DFT results

A neutral helium interstitial (Heᵢ) in CrAl₇ in Fm3̄m, cubic (Al-rich limit, 32-atom supercell) was studied in rev-vdW-DF2 (remark: doubtful: it includes the strain energy of another functional's geometry), where its E_form equals 2.71 eV.

Within DFT (PBEsol), a neutral vacancy on the yttrium sublattice (V_Y) in Y₃PdNiCuAl₃ in P3, trigonal (27-atom cell, chemical potentials of the pure elements) is found to have an E_form of 3.49 eV.

Within DFT (LDA), a neutral Cl vacancy (2-fold site) in KGeCl3 in P-1 (30-atom cell, from the pure elements) (remark: doubtful: it includes the strain energy of another functional's geometry) is found to have an E_form of 3.33 eV.

A neutral vacancy on the selenium sublattice (V_Se) (site 3 of 3) in a sheet of HfSnSSe₃ (24-atom cell, chemical potentials of the pure elements) was studied in MS1 (remark: doubtful: it includes the strain energy of another functional's geometry), where its E_form equals 0.98 eV.

A neutral tin-on-gallium antisite (Sn_Ga) (4-fold site) in Sr₂Rh₄Ga₃Sn in P4̄m2, tetragonal (30-atom cell, chemical potentials of the pure elements) was studied in PET-OMAD-S (machine-learned potential), where its E_form equals 0.01 eV.

Within r2SCAN+SOC, a neutral Ru vacancy (next to 3 Ga and 5 Ti) in Ti2Ru3Ga in P-3m1 (36-atom cell, from the pure elements) (remark: doubtful: it includes the strain energy of another functional's geometry) is found to have an E_form of 2.37 eV.

A neutral Pd vacancy (8-fold site) in MgY2Pd3Al4 in P-4m2 (40-atom cell, from the pure elements) was studied in DFT (PBEsol), where its E_form equals 2.64 eV.

Within DFT (r2SCAN), a neutral niobium-on-antimony antisite (Nb_Sb) in Nb₅GaSb₂ in C2/c, monoclinic (32-atom cell, chemical potentials of the pure elements) is found to have an E_form of 1.52 eV.